ordered Ba$_{1.5}$Sr$_{0.5}$GeO$_3$ in P-3m1, +2% equibiaxial strain in (10-10)
functional: rMS-RPBEl
calculated electronic band gap: 2.45 eV

Pd6AuCu2Sn3 in Pmmm, -2.25% biaxial strain in the (010) plane
functional: DFT (PBEsol)
DOS within ~0.4 eV of E$_F$: 0.444 states/eV per atom
strain energy: 8.327 meV atom⁻¹
direction-averaged in-plane stress σ$_{ip}$ (positive for tension): -4.220 GPa